Calculated properties

Compound, Symmetry, Case, Method, Energy of formation for net charge +1 with the electron chemical potential at the VBM [eV], Energy of formation for net charge -1 with the electron chemical potential at the VBM [eV]
HgBeS2, Pna2_1, "lithium atom occupying a mercury lattice site, at the allowed chemical potentials that minimize its formation energy", r2SCAN with HSE06 band edges, 0.21, 1.16